optB88-vdW//rev-vdW-DF2 gives CH3CCH adsorbed on Al/Ru-terminated RuAl(110) (remark: the same calculation in rev-vdW-DF2 missed its lab check) an adsorption energy (negative values indicate binding) of -2.90 eV and a formation energy referenced to gas-phase CH4 and H2 of 1.86 eV.
r²SCAN+rVV10//rev-vdW-DF2 predicts that CH3CH(CH3)OH(ads) on CH2CHCH2-precovered Ru(0001) with a CH2CHCH2 areal density of 2.9 × 10^14 cm⁻² (1.02 nm² cell) (remark: the same calculation in rev-vdW-DF2 missed its lab check on clean surfaces) has an adsorption energy (negative values indicate binding) of -0.83 eV.
rev-vdW-DF2 gives SiH2Cl2/iPr-amd-covered CoSi2(111) (Si-terminated, 1.3 iPr-amd/nm²) (1.49 nm² cell, iPr-amd: N,N'-diisopropylacetamidinate) (remark: this method missed its lab check on clean surfaces) an adsorption energy (negative values indicate binding) of -0.36 eV.
RPBE//rev-vdW-DF2 predicts that NO(ads) on CH2CHCHCH2-precovered Mo(110) with a CH2CHCHCH2 areal density of 1.8 × 10^14 cm⁻² (1.12 nm² cell) (remark: the same calculation in rev-vdW-DF2 missed its lab check on clean surfaces; the layer rearranges into a lower form than its reference) has an adsorption energy (negative values indicate binding) of -3.04 eV and an E_ads − E_ads(clean surface), positive if weaker of -0.07 eV.
r²SCAN+rVV10//rev-vdW-DF2 predicts that NbF5/Si-terminated NbSi2(10-12) with an Cl precoverage of 7.8 nm⁻² (1.53 nm² cell) (remark: the same calculation in rev-vdW-DF2 missed its lab check on clean surfaces; the surface itself rearranges; the layer rearranges into a lower form than its reference; the layer has a lower arrangement that the search missed) has an adsorption energy (negative values indicate binding) of -0.60 eV.
RPBE//rev-vdW-DF2 gives SiHCl3 adsorbed on Si-terminated PtSi(011) (axes b < a < c) precovered with 3.8 CH3 per nm² (1.58 nm² cell) (remark: the same calculation in rev-vdW-DF2 missed its lab check on clean surfaces) an adsorption energy (negative values indicate binding) of 0.25 eV and an E_ads − E_ads(clean surface), positive if weaker of 0.02 eV.
r²SCAN+rVV10 gives Si(OEt)4 adsorbed on Ge(100)-(2×1), with one OH and one H on each dimer, and every OH on the same side of the row (coverage 0.78 per nm², intact) (remark: not checked against measurements) an E_ads (negative for stable adsorption) of -1.04 eV.
RPBE//rev-vdW-DF2 gives Al(CH3)2Cl on Al/Ni-terminated NiAl(110) with 3.2 preadsorbed PF3 per nm² (0.94 nm² cell) (remark: the same calculation in rev-vdW-DF2 missed its lab check on clean surfaces; it may split as it lands) an adsorption energy (negative values indicate binding) of 0.74 eV and an E_ads − E_ads(clean surface), positive if weaker of 0.99 eV.